| Formula | Space group | Case | Method | Remark | Formation energy E_f [eV] |
|---|---|---|---|---|---|
| Al4Au2YSi | P4/nmm | neutral silicon antisite on the gold site (5-fold site), 32-atom cell, from the pure elements | DFT (LDA) | doubtful: it includes the strain energy of another functional's geometry | 2.21 |
| PtZr3N | Cmcm | neutral zirconium vacancy (14-fold site), 30-atom cell, from the pure elements | PET-MAD-S 1.6 (machine-learned potential) | - | 3.56 |
| ScBaP2O8 | P-3m1 | neutral lithium interstitial, 36-atom cell, from the pure elements | DFT (LDA) | doubtful: it includes the strain energy of another functional's geometry | -4.73 |
| Bi2TiZr6 | P31m | neutral zirconium antisite on the bismuth site, 27-atom cell, from the pure elements | SCAN+rVV10 | doubtful: it includes the strain energy of another functional's geometry | 2.65 |
| NbMoCo4 | R-3m | neutral Mo vacancy, 36-atom cell, from the pure elements | SevenNet-l3i5 (machine-learned potential) | - | 1.87 |
| GaPt3Ba2 | Pmm2 | neutral barium self-interstitial, 24-atom cell, from the pure elements | PET-OMat-S (machine-learned potential) | - | 2.29 |
| Zn2HgSTe2 | P3m1 | neutral sulfur antisite on the tellurium site (next to 3 Hg and 1 Zn), 24-atom cell, from the pure elements | r²SCAN+D3(BJ)-ATM+SOC | doubtful: it includes the strain energy of another functional's geometry | -0.51 |
| SnGe6S3Te4 | Cm | neutral germanium vacancy (3-fold site), 28-atom cell, from the pure elements | WC | doubtful: it includes the strain energy of another functional's geometry | 0.54 |
| RhCoZnAl | F-43m | neutral Zn vacancy, 32-atom cell, from the pure elements | AM05 | doubtful: it includes the strain energy of another functional's geometry | 2.78 |
| Sn2Zr2S7Se | Pm | neutral sulfur vacancy (site 5 of 5), 24-atom cell, from the pure elements | optB88-vdW | doubtful: it includes the strain energy of another functional's geometry | 1.31 |
| CdSbO3 | R3 | neutral fluorine interstitial, 30-atom cell, from the pure elements | r²SCAN+rVV10 | doubtful: it includes the strain energy of another functional's geometry | -2.51 |
| Cu3Ba3Si2 | R-3m | neutral silicon vacancy, 32-atom cell, from the pure elements | BEEF-vdW | doubtful: it includes the strain energy of another functional's geometry | 2.20 |
| Al2Ga4PAs5 | P1 | neutral phosphorus antisite on the aluminum site (site 1 of 2), 24-atom cell, from the pure elements | PET-OMat-S (machine-learned potential) | - | 2.55 |
| Zn3SrSb3 | R-3 | neutral strontium vacancy, 28-atom cell, from the pure elements | DFT-r2SCAN | - | 3.89 |
| BaCaZn2Ge2 | P-3m1 | neutral Ca-on-Ba antisite, 24-atom cell, from the pure elements | DFT-r2SCAN | - | 0.24 |
| Si5C | Cmc21 | neutral carbon vacancy, 60-atom cell, C-rich | BEEF-vdW | doubtful: it includes the strain energy of another functional's geometry | 0.35 |
| Ga6InP7 | R3m | neutral gallium vacancy (site 6 of 6), 42-atom cell, from the pure elements | r²SCAN+D4 | doubtful: it includes the strain energy of another functional's geometry | 4.84 |
| Au6Zr2Sc | C2/m | neutral zirconium antisite on the gold site (next to 5 Au, 1 Sc and 4 Zr), 27-atom cell, from the pure elements | BEEF-vdW | doubtful: it includes the strain energy of another functional's geometry | 1.51 |
| Sn5Ge9Si2 | Cm | neutral tin vacancy (site 5 of 5), 48-atom cell, from the pure elements | r²SCAN+D3(BJ) | doubtful | 2.32 |
| Ti2Hf3Se10 | P-3m1 | neutral selenium vacancy (site 1 of 5), 45-atom cell, from the pure elements | optB88-vdW | doubtful: it includes the strain energy of another functional's geometry | 3.68 |
| MgCu2P2O8 | P1 | neutral P-on-Cu antisite (site 2 of 2), 26-atom cell, from the pure elements | r²SCAN+D4 | doubtful: it includes the strain energy of another functional's geometry | 1.02 |
| FeK2O6I | Fm-3m | neutral iron vacancy, 40-atom cell, from the pure elements | DFT-PBEsol | not the ground state | 5.06 |
| CsRbNa2Se2 | P4mm | neutral Na interstitial, 24-atom cell, from the pure elements | AM05 | doubtful: it includes the strain energy of another functional's geometry | 1.86 |
| Pd6ZrLa | P4/mmm | neutral palladium vacancy (next to 8 Pd and 4 Zr), 32-atom cell, from the pure elements | DFT-PBEsol | - | 2.36 |
| cotunnite-type MnF2 | - | neutral manganese vacancy, 24-atom cell, Mn-rich | DFT-PBEsol | not the ground state | 1.77 |
| CaYIr4 | F-43m | neutral H interstitial, 24-atom cell, from the pure elements | DFT-HSE06 | doubtful: it includes the strain energy of another functional's geometry | 0.13 |
| BiSnPt2 | P-6m2 | neutral bismuth antisite on the platinum site, 32-atom cell, from the pure elements | MACE-MPA-0 (machine-learned potential) | - | 2.32 |
| BiMgRbCl6 | P312 | neutral argon interstitial, 27-atom cell, from the pure elements | DFT-r2SCAN | - | 0.42 |
| Al2Pt2Mo7Nb5 | Pm | neutral aluminum vacancy (next to 7 Mo and 5 Nb), 32-atom cell, from the pure elements | PET-OMAD-S (machine-learned potential) | - | 3.85 |
| AlCoIrTa | P4mm | neutral aluminum antisite on the tantalum site, 32-atom cell, from the pure elements | DFT-r2SCAN | - | 0.13 |
| Cs2SrMgBi2 | P-4m2 | neutral Sr-on-Cs antisite, 24-atom cell, from the pure elements | DFT-HSE06 | doubtful: it includes the strain energy of another functional's geometry | 0.51 |
| IrWHf2O8 | Cmmm | neutral tungsten antisite on the hafnium site, 24-atom cell, from the pure elements | DFT-PBEsol | - | 5.12 |